Compound  System  Theory  Mean qB(Tb) [e]  Mean qB(Hf) [e]  Mean qB(O) [e]
non-polar orthorhombic (Pbcn) HfO2 with Tb on 6.25% of the cation sites and compensating vacancies on 1.56% of the O sites  stress-free, one quasi-random Hf30Tb2O63 cell  r2SCAN+rVV10  2.21  2.73  -1.37